Calculated properties

Formula	Space group	Case	Method	Result
TaW7	P4/mmm	-	r2SCAN+rVV10	shear modulus 152 GPa; Young's modulus (Y) 392 GPa
scandium vanadium oxide (ScV2O6)	#4	temperature: 300	Boltzmann equation in the hybrid HSE06	mean relative phonon linewidth at room temperature (BTE, HSE06) 3.86 %; proportion of lattice thermal conductivity due to interband phonon tunnelling at room temperature (Boltzmann transport, HSE06) 27.70 %